Calculated properties

Calculations on F6 Ge1 Rb2 [P4/mmm] with a fit to the RPA's screening (on r²SCAN's bands) yield an inverse range of the screening of 1.40 Å⁻¹. Calculations on Cs2Ba2Te3 [I4/mmm] with a fit to the RPA's screening (on r²SCAN's bands) yield an inverse range of the screening of 1.02 Å⁻¹. With a fit to the RPA's screening (on r²SCAN's bands), we obtain for Ge1 O2 [I4/m] an inverse range of the screening of 1.43 Å⁻¹. Calculations on Al1 B2 O6 Y1 [R3̄] with a fit to the RPA's screening (on r²SCAN's bands) yield an inverse range of the screening of 1.50 Å⁻¹. Calculations on NaCl-type MgSe with a fit to the RPA's screening (on r²SCAN's bands) yield an inverse range of the screening of 1.22 Å⁻¹. Calculations on KCN [Cc] with a fit to the RPA's screening (on r²SCAN's bands) yield an inverse range of the screening of 1.33 Å⁻¹. With a fit to the RPA's screening (on r²SCAN's bands), we obtain for B3 Ba2 Cl1 O9 Sr3 [C222₁] an inverse range of the screening of 1.37 Å⁻¹. With a fit to the RPA's screening (on r²SCAN's bands), we obtain for Rb3Na2SiP3 [Cmce] an inverse range of the screening of 1.13 Å⁻¹.